Calculations on rhombohedral ordered LiTa₀.₅Nb₀.₅O₃ in R3, rhombohedral with hybrid DFT (HSE06) yield a calculated largest Eg near the Fermi energy of 5.148 eV and a calculated energy gap between occupied and unoccupied states of 5.148 eV.
Calculations on a neutral Y-on-Ir antisite (4-fold site) in Y4Ir7Ge6 in Im-3m (34-atom cell, from the pure elements) with PET-MAD-S 1.6 (machine-learned potential) yield a ΔEf of 2.0 eV.
Calculations on monoclinic VNb₃O₈ in Pm, monoclinic with hybrid DFT (HSE06) yield a magnetic moment of 0.2 Bohr magnetons per atom.
Calculations on the (010) surface of AlNbO4 in C2/c (5.0 Å film) with r2SCAN+rVV10 yield an ionisation energy of 7.1 eV.
With hybrid DFT (HSE06), we obtain for orthorhombic Al₂Sr₃Ge₂ in Immm, orthorhombic a calculated Eg of 0.0 eV.
With DFT (r2SCAN), we obtain for the (001) surface plane of tetragonal NiIr₂O₆ in P4₂/mnm, tetragonal (13.9 Å thick film) (remark: doubtful) a surface energy σ of 2.6 J/m².
Calculations on triclinic Mo₂TiWSe₇S in P1, triclinic (pair in the far arrangement) with TM (remark: doubtful: it includes the strain energy of another functional's geometry) yield a binding energy Eb of the defect pair (negative for attraction) of 0.094 eV.
Calculations on the (010) surface plane of orthorhombic ordered In₀.₅Ga₀.₅Sb in Pmc2₁, orthorhombic (7.7 Å thick film) with DFT (LDA) yield a CBM depth below vacuum of 4.3 eV.